| crystal | symmetry | method | result |
|---|---|---|---|
| Ca7NiIr2O12 | R32 | r²SCAN+U | rms displacement along one axis at 0 K (Ca) 0.048 Å; rms displacement along one axis at 0 K (Ni) 0.047 Å; rms displacement along one axis at 0 K (Ir) 0.026 Å; rms displacement along one axis at 0 K (O) 0.059 Å |
| Ho2MgSe4 | Fd-3m | r²SCAN+rVV10 | rms displacement along one axis at 0 K (Ho) 0.037 Å; rms displacement along one axis at 0 K (Mg) 0.060 Å; rms displacement along one axis at 0 K (Se) 0.043 Å |